Simulation summary

Crystal & Space group & System & Functional & Remark & Isotropic ⁹¹Zr hyperfine coupling a [MHz] \\
\hline
monoclinic ZrO2 & P21/c & C on O's site next to Cl on O's site, charge 0, spin 1/2, on the O site with 4 Zr at a mean 2.21 Å and the O site with 3 Zr at a mean 2.09 Å, about C1 symmetry, nucleus: Zr with 5 O at 2.06 to 2.26 Å, 1 C at 2.31 Å and 1 Cl at 2.43 Å, 2.31 Å from the atom with the most spin & r2SCAN on HSE06 geometries & this charge is never the stable one; the isotropic part is numerically unsure by about 3 MHz; the isotropic part lacks core polarization; in a test radical the isotropic part was over 25% off the all-electron value & -10.2 \\